Simulation summary

At the DFT-r2SCAN level, Ca₃ZnAl₃ (C2/m) shows an avg. Bader charge (Ca) of 1.33 e, an avg. Bader charge (Zn) of -1.24 e and an avg. Bader charge (Al) of -0.91 e.
According to DFT-HSE06, Ba₄CrNb₃O₁₂ (Im-3m) has a maximum magnitude of the atomic-sphere moment μ(Cr) of 2.42 μ_B and a maximum magnitude of the atomic-sphere moment μ(Nb) of 0.30 μ_B.
At the r2SCAN+rVV10 level, ordered HfTe₁.₅S₀.₅ (C2/m) shows a V/N of 30.4 A^3/atom.
At the DFT-r2SCAN level, SrCu2Ge2 (P4/nmm) shows a V/N of 18.4 A^3/atom.